DFT results

Formula & Space group & System & Theory & Result \\
\hline
Mg2Au2Ga & Fdd2 & - & PET-MAD-S 1.6 (machine-learned potential) & K$_0$ 68 GPa \\
BePb4S3Se2 & I4/mmm & - & HISS+SOC & computed energy gap 1.43 eV \\
silver thallium oxide AgTlO$_2$ & No. 166 & biaxial ε$_∥$ = +1.2%, (11$\bar{2}$0) plane & DFT (r2SCAN) & computed energy gap 0.00 eV \\
C18H12N2O2 & C2 & at 4 GPa & r2SCAN+D3(BJ) & lowest zone-centre optic mode frequency (negative when imaginary) 72.12 1/cm \\
BaBe2ZnB2O6F2 & P-3 & at 2 GPa & hybrid DFT (HSE06) & conduction-band effective mass 0.58 mₑ \\
OsS$_2$Br$_{12}$ & No. 12 & under 1.5 GPa & DFT (r2SCAN) & max. atomic spin moment m$_s$ 1.270 Bohr magnetons \\
Pb4CdS3Se2 & R3m & - & hybrid DFT (HSE06) & computed energy gap 0.99 eV \\
titanium silicide Ti$_2$Si & No. 140 & keeping the Ti$_2$Ge lattice & MS-B86bl & electronic DOS in a window of about ±0.2 eV centered on the Fermi energy 0.534 states/eV per atom \\